gallium dangling bond back-bonded to three arsenic atoms near the interface of HfO2 with the (110) surface of GaAs, distance into GaAs from interface 1: 0.9 Å (upper (110) face of GaAs, HfO2 overlayer)
functional: HSE06
remark: one site in one model; this method failed its lab check on Si and SiC
transition level above valence band of GaAs (+1/0): 1.03 eV
transition level above valence band of GaAs (0/-1): 1.08 eV

arsenic dangling bond backed by two gallium atoms in the vicinity of the interface of Al₂O₃ with arsenic-terminated GaAs(001), 0.7 Å into the GaAs from interface 1, the upper As-terminated (001) face of GaAs against Al2O3
functional: HSE06
remark: one site in one model; this method failed its lab check on Si and SiC
transition level above valence band of GaAs (+1/-1): 0.86 eV